Computed values

1. ordered Sn₀.₇₅Si₀.₂₅O₂ (C222, no. 21): MACE-MPA-0 (machine-learned potential) volume per atom 12.7 Å3/atom
2. Ti2AlC MAX phase (P63/mmc): optB88-vdW average DOS within approximately ±0.4 eV of the Fermi level 0.409 states/eV per atom
3. K₂CuCoH₆, (11-20) slab, about 11 Å thick (on the ordered crystal's own axes), with F for the outermost H: HSE06 calculated min. direct gap 2.328 eV
4. Sc2Te3 (P-1), neutral Te vacancy (site 1 of 6), 40-atom cell: N12 (remark: doubtful: the moment doesn't fit the electron count, so bands are partly filled on this k-mesh) net spin magnetisation per cell 0.573 μ_B, maximum site-projected spin moment 0.093 μ_B
5. Ti₅Se₄ (I4/m, no. 87), indium-for-titanium substitution (In_Ti) (12-fold site), 1 in 15: SevenNet-0 (machine-learned potential) ΔE_sub 1.72 eV
6. ScHf₂Si₂(100) (P4/mbm, no. 127), 14.0 Å film: r2SCAN mean NN distance 2.607 angstrom, z_max − z_min of the slab's atomic positions 12.63 angstrom, shortest interatomic distance d_min 2.380 angstrom
7. HoAuPb(110) (F-43m, no. 216), 4.8 Å film: PBEsol+SOC magnetic moment 1.15 μB per atom
8. Mo5S3Se7 (Cm), sheet, 2 layers: r2SCAN directionally averaged hole effective mass (harmonic mean) 1.249 m_0